{"compound": "α-MoMnO4", "method": "r2SCAN+U", "me* [mₑ]": 5.00}
{"compound": "C10H16Cl6", "space_group": "C2/c", "method": "r2SCAN+rVV10", "me* [mₑ]": 2.70}